When NaNd2RuO6 (#14) is calculated with HSE06 (remark: 4f levels left out), the calculated minimum vertical gap between the valence and conduction bands is 2.87 eV.

We ran r2SCAN on LaMgPtGe2 (#119) (remark: metallic, and in good metals electrons carry most of the heat) and found that its electronic part of the thermal conductivity at 300 K derived from the electrical resistivity via the W–F law is 34 W/mK, its B/G is 1.75, its P-wave velocity VP is 4.59 km/s, its speed of sound (transverse waves) is 2.61 km/s, its average speed of sound is 2.91 km/s, its θ_Debye is 319 K and its theoretical minimum κL is 0.74 W/mK.

We ran r2SCAN on CuIr2O6 (#150) (remark: metallic, and in good metals electrons carry most of the heat) and found that its B/G is 2.34, its P-wave velocity VP is 6.28 km/s, its speed of sound (transverse waves) is 3.27 km/s, its average speed of sound is 3.66 km/s, its θ_Debye is 505 K and its theoretical minimum κL is 1.5 W/mK.

When Cs3RbAu2H6 (#164) is calculated with r2SCAN+rVV10, the distance to the convex hull is 49 meV atom⁻¹, the cohesive energy Ec is 2.32 eV/atom, the crystallographic density Dx is 5.04 g/cm3 and the ΔHf (incl. SOC) is -0.264 eV/atom.